Simulation summary

At the r²SCAN with HSE06 band edges level, the InGaP2(001)–Er interface (remark: this method failed a lab check: a barrier's change between two contacts on one III–V crystal; this method failed a lab check: a barrier's change between two nitrides or other such compounds on Si or Ge; 4f levels left out) shows an n-type Schottky barrier of 0.42 eV and a p-type Schottky barrier of 1.32 eV.

At the r²SCAN+rVV10 with HSE06 band edges level, the P-4m2 AlInAs2(001) [zincblende (100)]/C2/c CaGa4O7(100) heterojunction (remark: this method missed its lab check) shows a CBM of AlInAs2 relative to CaGa4O7 of -0.67 eV.

According to r²SCAN with HSE06 band edges, the tin vacancy in SrSnO3 in Imma (in the growth that favours it most) (remark: The perfect crystal gains by a distortion that a defect or a carrier set off in another calculation, so it is probably unstable at 0 K, and these numbers are for the undistorted form) has a charge-state +3 formation energy (E_F at the VB maximum) of 3.04 eV, a charge-state +2 formation energy (E_F at the VB maximum) of 4.15 eV, a charge-state +1 formation energy (E_F at the VB maximum) of 5.18 eV, a charge-state 0 formation energy (E_F at the VB maximum) of 6.54 eV, a charge-state -1 formation energy (E_F at the VB maximum) of 8.43 eV and a charge-state -2 formation energy (E_F at the VB maximum) of 10.21 eV.

According to r2SCAN, Zn4B6O12S in I-43m (at 300 K) has a frequency ω at which the normalized cumulative κ_L reaches 50% of 64 cm-1 and a frequency ω at which the normalized cumulative κ_L reaches 90% of 141 cm-1.

At the r²SCAN with HSE06 band edges level, iron on the hafnium site in ordered Hf0.75Zr0.25O2 in P1 (site 1a at 0.53 0.5 0.94, in the growth that favours it most) shows a defect formation energy at mid-gap of 0.36 eV.

At the r2SCAN level, KSn4(PO4)3 in R3c (at 300 K) shows a frequency ω at which the normalized cumulative κ_L reaches 90% of 98 cm-1.

According to r²SCAN+rVV10, CaLaSb4 in Cmmm has a T_vis of a 10 nm film of 34 %.

According to r²SCAN + spin-orbit coupling, BaMnRuO6 in P312 has an orbital moment per Mn atom for M ∥ [−0.16 0 1] of -0.021 μB, an orbital moment per Ru atom for M ∥ [−0.16 0 1] of -0.043 μB and an orbital magnetic moment of manganese with spins along [120] of -0.018 μB.

According to r2SCAN, Ir-193 Mossbauer data on YIr2Al3 in P6/mmm has a QS(Ir) of 1.85 mm/s, a principal EFG component V_zz at the Ir site of 12.0 ×10²¹ V/m² and a (V_xx − V_yy)/V_zz at the Ir site of 0.00.

According to r2SCAN, a random alloy of Lu0.625Gd0.375TaO4 in P2/c has a total spin moment per atom of 0.00 Bohr magnetons per atom.

At the r2SCAN level, the 189Os Mössbauer spectrum of KSr2OsO5 in Immm shows an eQV_zz(Os) of 10.81 mm/s, a principal EFG component V_zz at the Os site of 15.2 ×10²¹ V/m² and a (V_xx − V_yy)/V_zz at the Os site of 0.56.

At the r2SCAN level, Sc3CoSn in P63/mmc shows a principal EFG component V_zz at the Sc site of -3.94 ×10²¹ V/m², a (V_xx − V_yy)/V_zz at the Sc site of 0.56, a magnitude of C_Q(Sc) of 21.0 MHz, a highest nuclear quadrupole resonance frequency of scandium of 4.34 MHz, a principal EFG component V_zz at the Co site of -6.66 ×10²¹ V/m² and a (V_xx − V_yy)/V_zz at the Co site of 0.00.

At the r2SCAN level, PtZnSi in Pnma shows a principal EFG component V_zz at the Pt site of -19.5 ×10²¹ V/m² and a (V_xx − V_yy)/V_zz at the Pt site of 0.16.

At the r2SCAN level, Ca4Al6CrO16 in I-4 (remark: signs depend on the cell's orientation) shows a second-harmonic generation coefficient d14 of -0.13 pm/V.

According to r2SCAN, Zn4MnSe5 in Cm has a r.m.s. amplitude of vibration of zinc parallel to the a axis at 298 K of 0.116 Å, a square root of the b-axis mean-square displacement of Zn at 298 K of 0.116 Å, an rms displacement of Zn along c at 298 K of 0.116 Å, a r.m.s. amplitude of vibration of manganese parallel to the a axis at 298 K of 0.116 Å, a square root of the b-axis mean-square displacement of Mn at 298 K of 0.125 Å and an rms displacement of Mn along c at 298 K of 0.116 Å.

According to r²SCAN + spin-orbit coupling, CsMnInBr4 in P21/m has an orbital moment per Mn atom for M ∥ [1 0 0.31] of 0.016 μB and a m_orb(Mn) for M ∥ b of 0.014 μB.

At the r2SCAN level, Ti2Se3 in R-3 shows a Curie temperature of 73 K.

At the r2SCAN level, RuOF3 in P212121 shows an rms atomic displacement of ruthenium per Cartesian direction at 0 K of 0.032 Å, an rms atomic displacement of oxygen per Cartesian direction at 0 K of 0.057 Å and an rms atomic displacement of fluorine per Cartesian direction at 0 K of 0.062 Å.

According to r2SCAN, Mn6Rh5Pt in Immm has a principal EFG component V_zz at the Pt site of -2.93 ×10²¹ V/m² and a (V_xx − V_yy)/V_zz at the Pt site of 0.46.

At the HSE06 + spin-orbit coupling level, holes in Sr5Nb4O15 in P-3c1 (remark: The holes are so heavy that they may hop rather than move in bands, which the calculation assumes) shows a peak thermoelectric power factor per relaxation time at 300 K of 13 ×10¹⁰ W/(m K² s), a peak thermoelectric power factor per relaxation time at 600 K of 15 ×10¹⁰ W/(m K² s) and a peak thermoelectric power factor per relaxation time at 900 K of 16 ×10¹⁰ W/(m K² s).

According to r2SCAN, Co3In4 in R-3m has a C12 of 56.7 GPa.

At the r2SCAN level, Au-197 Mossbauer data on La2AuZn16 in R3m shows a QS(Au) of -0.52 mm/s, a principal EFG component V_zz at the Au site of -4.90 ×10²¹ V/m² and a (V_xx − V_yy)/V_zz at the Au site of 0.00.

According to r2SCAN, UFe5Si3 in P4/mmm has a number of electrons in occupied 3p states per Si atom of 3.0 and a barycentre of the filled part of the Si 3p band referenced to the Fermi energy of -3.99 eV.

At the DD-RSH-CAM level, the arsenic vacancy in ordered AlSb0.25As0.75 in P-43m shows a (+/3+) level relative to the valence band maximum of 0.12 eV, a (+/3+) level's depth below the conduction band minimum of 1.35 eV, a (−/+) level relative to the valence band maximum of 0.75 eV and a (−/+) level's depth below the conduction band minimum of 0.73 eV.